Task: estimate the rev-vdW-DF2//r²SCAN+rVV10 result for the reaction O-H* + LaCp3 → O-La(C5H5)2* + CpH (LaCp3 = tris(cyclopentadienyl)lanthanum) at a full inhibitor layer of aniline (bound by aniline + OH* → C6H6N* + H2O; 4.2 per nm²) on amorphous HfO2 with 6.7 OH/nm² (surface cell area 1.19 nm²) (remark: not checked against measurements; a surface atom is drawn up, over an unknown barrier; one patch of a glass that a learned potential made).
Answer: ΔEr for forming the adsorbed products from the non-interacting reactants 1.12 eV and net reaction energy with reactants and products at infinite separation 1.54 eV

Q: What does HSE06-D3(BJ)//r²SCAN+rVV10 give for the reaction [C4H9S]* + Zr(NMe2)4 → NMe2* + [C4H9S]Zr(NMe2)3 (Zr(NMe2)4 = tetrakis(dimethylamido)zirconium) at a full inhibitor layer of butanethiol (bound by BuSH + OH* → C4H9S* + H2O; 3.0 per nm²) on monoclinic ZrO2(-111), hydroxylated (4.5 bridging OH per nm²) (surface cell area 1.33 nm²) (remark: not checked against measurements)?
A: The net reaction energy with reactants and products at infinite separation is 0.88 eV.

Task: estimate the rev-vdW-DF2//r²SCAN+rVV10 result for the reaction Ru(tmm)(CO)3 → Ru(tmm)(CO)3* (between the inhibitors; Ru(tmm)(CO)3 = tricarbonyl(trimethylenemethane)ruthenium) at a full inhibitor layer of (dimethylamino)dimethyl(octyl)silane (bound by SiMe2(nOct)(NMe2) → SiC12H28N* + ½ H2; 1.9 per nm²), less one molecule per cell, on bare (0001) face of ruthenium (surface cell area 1.57 nm²) (remark: not checked against measurements; the reference layer relaxed to a lower form).
Answer: ΔEr for forming the adsorbed products from the non-interacting reactants -2.78 eV

Task: estimate the rev-vdW-DF2//r²SCAN+rVV10 result for the reaction HfCl4 → HfCl3* + Cl* at a full inhibitor layer of 1-hexene (bound by BuCHCH2 → C6H11* + ½ H2; 2.7 per nm²) on bare Cu(111) (1.48 nm² cell) (remark: not checked against measurements; the inhibitors move aside, over an unknown barrier).
Answer: ΔEr for forming the adsorbed products from the non-interacting reactants -0.62 eV

Q: What does optB88-vdW//r²SCAN+rVV10 give for the reaction MoOCl4 → MoCl2* + O* + Cl* + Cl* (in which further bonds part too) on W(110), with half a layer of O in threefold hollows (2×1) (1.13 nm² cell) (remark: not checked against measurements)?
A: The ΔEr for forming the adsorbed products from the non-interacting reactants is -4.28 eV.

Task: estimate the HSE06-D3(BJ)//r²SCAN+rVV10 result for the reaction Ru(tmm)(CO)3 → Ru(tmm)(CO)2* + CO (Ru(tmm)(CO)3 = tricarbonyl(trimethylenemethane)ruthenium) at a full inhibitor layer of pyridine (bound by pyridine → C5H4N* + H*; 2.0 per nm²), less one molecule per cell, on a-MoO3 surface (4.1 OH nm⁻²) representing the native oxide of molybdenum (surface cell area 1.46 nm²) (remark: not checked against measurements; one patch of a glass that a learned potential made).
Answer: ΔEr for forming the adsorbed products from the non-interacting reactants 0.64 eV and net reaction energy with reactants and products at infinite separation 0.84 eV

Q: What does rev-vdW-DF2//r²SCAN+rVV10 give for the reaction [C6H6N]* + TiBr4 → Br* + [C6H6N]TiBr3 at a full inhibitor layer of aniline (bound by aniline → C6H6N* + ½ H2; 4.5 per nm²) on bare (100) face of TiN (surface cell area 1.78 nm²) (remark: not checked against measurements; other bonds change too)?
A: The ΔEr for forming the adsorbed products from the non-interacting reactants is 0.52 eV and the net reaction energy with reactants and products at infinite separation is 1.11 eV.

Task: estimate the r²SCAN+rVV10 result for the reaction [C2H4S2]H* + Hf(NMe2)4 → [C2H4S2]Hf(NMe2)3* + HNMe2 (Hf(NMe2)4 = tetrakis(dimethylamido)hafnium) at a full inhibitor layer of 1,2-ethanedithiol (bound by ethanedithiol + NH2* → C2H5S2* + NH3; 3.4 per nm²) on a-Si3N4 surface bearing 4.3 NH2 groups and 4.3 NH groups per nm² (surface cell area 1.16 nm²) (remark: not checked against measurements; its edge-sharing tetrahedra may be unusually reactive; one patch of a glass that a learned potential made; the reference layer relaxed to a lower form; the slab has a lower form).
Answer: ΔEr for forming the adsorbed products from the non-interacting reactants -1.90 eV and net reaction energy with reactants and products at infinite separation -1.11 eV

Q: What does rev-vdW-DF2//r²SCAN+rVV10 give for the reaction O-[C3H9Si]* + WF6 → O-WF5* + [C3H9Si]F at a full inhibitor layer of (dimethylamino)trimethylsilane (bound by SiMe3(NMe2) + H* → SiC3H9* + C2H7N; 2.7 per nm²), less one molecule per cell, on amorphous Al2O3 with 7.2 OH/nm² (surface cell area 1.11 nm²) (remark: not checked against measurements; one patch of a glass that a learned potential made; the slab has a lower form)?
A: The net reaction energy with reactants and products at infinite separation is -0.96 eV.

Q: What does r²SCAN+rVV10 give for the reaction RuCp2 → Ru(C5H5)* + C5H5* (RuCp2 = bis(cyclopentadienyl)ruthenium) on bare NiSi(010), in the setting Pnma, whose b is the shortest axis (1.13 nm² cell) (remark: not checked against measurements; the path was followed in a higher electronic state; the slab has a lower form)?
A: The ΔEr for forming the adsorbed products from the non-interacting reactants, with the surface annealed is -2.76 eV.

Task: estimate the HSE06-D3(BJ)//r²SCAN+rVV10 result for the reaction MoOCl4 → MoOCl4* (with its Mo=O added across a bond of the surface's Si, which opens) on (101) surface of α-cristobalite SiO2 with an areal chlorine density of 4.9 nm⁻² (surface cell area 1.63 nm²) (remark: not checked against measurements).
Answer: ΔEr for forming the adsorbed products from the non-interacting reactants 1.55 eV

Task: estimate the r²SCAN+rVV10 result for the reaction Ta(NMe2)5 → Ta(NMe2)4* + NMe2* (Ta(NMe2)5 = pentakis(dimethylamido)tantalum) at a full inhibitor layer of bis(dimethylamino)dimethylsilane (bound by SiMe2(NMe2)2 → SiC4H12N* + C2H6N*; 1.3 per nm²), less one molecule per cell, on clean c-TaN(100), distorted (surface cell area 1.54 nm²) (remark: not checked against measurements; its electronic state is in doubt; the ideal slab's distortion is peculiar to this cell).
Answer: ΔEr for forming the adsorbed products from the non-interacting reactants -2.28 eV

Q: What does rev-vdW-DF2//r²SCAN+rVV10 give for the reaction Cl* + Si3H8 → H* + SiH(SiH3)2Cl on Si(100)-(2×1), with one Cl on each dimer atom (1.18 nm² cell) (remark: not checked against measurements)?
A: The ΔEr for forming the adsorbed products from the non-interacting reactants is -0.37 eV, the net reaction energy with reactants and products at infinite separation is 0.02 eV and the desorption energy of the gaseous by-product is 0.39 eV.

Task: estimate the r²SCAN+rVV10 result for the reaction Ta(NtBu)(NMe2)3 → C10H26N4Ta* + H* (by C-H scission; Ta(NtBu)(NMe2)3 = (tert-butylimido)tris(dimethylamido)tantalum) at a full inhibitor layer of (dimethylamino)trimethylsilane (bound by SiMe3(NMe2) → SiC5H14N* + ½ H2; 2.0 per nm²) on bare (110) face of molybdenum (surface cell area 1.54 nm²) (remark: not checked against measurements; a product has no bond to the surface, and might desorb).
Answer: ΔEr for forming the adsorbed products from the non-interacting reactants 0.06 eV

Task: estimate the r²SCAN+rVV10 result for the reaction MoO2Cl2 → MoO2Cl* + Cl* at a full inhibitor layer of (dimethylamino)trimethylsilane (bound by SiMe3(NMe2) → SiC5H14N* + ½ H2; 1.9 per nm²) on bare (111) face of iridium (surface cell area 1.59 nm²) (remark: not checked against measurements; the inhibitors move aside, over an unknown barrier).
Answer: ΔEr for forming the adsorbed products from the non-interacting reactants -1.57 eV